Computed values

compound	symmetry	system	theory	remark	surface energy γ [J/m2]
Ti4GaSbO12	Fdd2	(100) surface plane	r2SCAN meta-GGA	-	1.0
Zr4Rb5F21	P21	(10-1) surface plane	r2SCAN+rVV10	perhaps lowered by a distortion	0.3
AlMn6Sb	P4/mmm	(100) surface plane	r2SCAN meta-GGA	-	1.4
Al2BeSiN4	Pc	(230) surface plane	r2SCAN meta-GGA	may be polar	2.3
LuCo2Zn4	I4/mmm	(310) surface	r2SCAN meta-GGA	-	1.6
LiBrF4	P4/nmm	(001) surface	r2SCAN+rVV10	-	0.1
Ni2Co3Fe5	P2/m	(112) surface plane	r2SCAN meta-GGA	-	2.4
TaTiBaNaO6	F-43m	(110) surface plane	r2SCAN meta-GGA	-	1.2